Formula	Symmetry	System	Functional	Lattice constant a [Å]	Lattice constant b [Å]	Lattice constant c [Å]	Density [g/cm³]	Mean distance to the nearest neighbour [Å]	Shortest distance from Co to its first shell of neighbours [Å]
monoclinic MgCoO2	Cm	(100) plane strained biaxially by +1%	DFT (PBE)	5.595	3.307	5.206	3.973	1.960	1.953